Calculated properties

1. amorphous SiO2 with 4.1 OH per nm², reaction O-H* + LaCp3 → O-La(C5H5)2* + CpH (LaCp3 = tris(cyclopentadienyl)lanthanum) at a full inhibitor layer of (dimethylamino)trimethylsilane (bound by SiMe3(NMe2) + H* → SiC3H9* + C2H7N; 2.8 per nm²), less one molecule per cell,, 1.45 nm² cell, gas at 10 Pa: transition-state theory on optB88-vdW//r2SCAN+rVV10 (remark: not checked against measurements; one patch of a glass that a learned potential made; the slab has a lower form; with estimated vibrations) log10 of the net rate per site in s⁻¹, ignoring competing reactions (150 °C) 4.1, log10 of the net rate per site in s⁻¹, ignoring competing reactions (250 °C) 3.8, log10 of the net rate per site in s⁻¹, ignoring competing reactions (350 °C) 3.0
2. β-Si3N4(0001) with 6.0 OH and 6.0 NH per nm², carrying the product of O-H* + Ru(EtCp)(dmpd) → O-Ru(EtCp)* + Hdmpd, reaction Ru(EtCp)* + H2 → RuH* + EtCpH, in-plane cell area 1.50 nm²: r2SCAN+rVV10 (remark: not checked against measurements; the reference surface relaxed to a lower form; the slab has a lower form) reaction energy (from the separated reactants to the adsorbed products) 0.11 eV
3. (111)-oriented TiN terminated by a full monolayer of fluorine instead of the next plane of nitrogen, reaction F* + Hf(NEtMe)4 → NEtMe* + HfF(NEtMe)3 (Hf(NEtMe)4 = tetrakis(ethylmethylamido)hafnium), 10 Pa gas pressure, 0.93 nm² cell: transition-state theory on rev-vdW-DF2//r2SCAN+rVV10 (remark: this method missed its lab check on sticking probabilities; a higher saddle may lie on the way; a structure isn't fully relaxed; crowded by its periodic images) Arrhenius activation energy of the reaction from the adsorbed state (250 °C) 2.18 eV, log10 of the rate constant of the reaction from the adsorbed state in s⁻¹ (250 °C) -11.2, log10 of the reverse rate constant in s⁻¹ (250 °C) -2.6, log10 of the reaction probability per collision (250 °C) -23.5
4. θ-TaN(0001) bearing a full NH overlayer in the N sites of the following layer, MoF6 adsorbed, in-plane cell area 0.89 nm²: RPBE//r2SCAN+rVV10 (remark: not checked against measurements; includes a rearrangement of the surface; its electronic state is in doubt) molecular adsorption energy (negative if bound) -0.59 eV
5. clean NiAl(110), reaction MoF6 → MoF5* + F*, in-plane cell area 0.92 nm²: rev-vdW-DF2//r2SCAN+rVV10 (remark: r2SCAN+rVV10 missed its lab check on barriers; a higher saddle may lie on the way; a lower path may exist; other bonds change too; the adsorbed molecule has a nearly broken bond) activation barrier (from the adsorbed state) 0.04 eV
6. bare Cu(111) slab, reaction C12H28NSi* + H2 → SiMe2(nOct)(NMe2) + H* at a full inhibitor layer of (dimethylamino)dimethyl(octyl)silane (bound by SiMe2(nOct)(NMe2) → SiC12H28N* + ½ H2; 1.3 per nm²), 10 Pa gas pressure, 1.48 nm² cell: transition-state theory on rev-vdW-DF2//r2SCAN+rVV10 (remark: r2SCAN+rVV10 missed its lab check on layers' densities and losses; crowded by its periodic images) log10 of the net rate per site in s⁻¹, ignoring competing reactions (150 °C) -3.5, log10 of the net rate per site in s⁻¹, ignoring competing reactions (250 °C) -2.2, log10 of the net rate per site in s⁻¹, ignoring competing reactions (350 °C) -1.4, log10 of the net rate per site in s⁻¹, ignoring competing reactions (450 °C) -0.7
7. amorphous MoO₃ with 4.1 OH/nm² (model of the native oxide on Mo), reaction Hf(NMe2)4 → Hf(NMe2)3* + NMe2* (Hf(NMe2)4 = tetrakis(dimethylamido)hafnium) at a full inhibitor layer of pyridine (bound by pyridine → C5H4N* + H*; 2.0 per nm²), 10 Pa gas pressure, 1.46 nm² cell: transition-state theory on HSE06-D3(BJ)//r2SCAN+rVV10 (remark: not checked against measurements; a structure isn't fully relaxed; a surface atom is drawn up, over an unknown barrier; from a constrained structure, not a true saddle; its electronic state is in doubt; one patch of a glass that a learned potential made; the product can fall back, so it assumes a further step that takes 1 s; with estimated vibrations) log10 of the net rate per site in s⁻¹, ignoring competing reactions (150 °C) -5.6, log10 of the net rate per site in s⁻¹, ignoring competing reactions (250 °C) -5.7, log10 of the net rate per site in s⁻¹, ignoring competing reactions (350 °C) -7.1
8. amorphous Al2O3 with 7.2 OH per nm², carrying the product of Ru(chd)(CO)3 → Ru(chd)(CO)2* + CO, reaction Ru(chd)(CO)2* + H2 → Ru(chd)(CO)(H2)* + CO, 1.11 nm² cell: r2SCAN+rVV10 (remark: not checked against measurements; one patch of a glass that a learned potential made; the ligand could probably leave far faster unaided; the slab has a lower form) activation barrier (from the adsorbed state) 1.89 eV, transition-state energy (relative to the separated reactants) 1.78 eV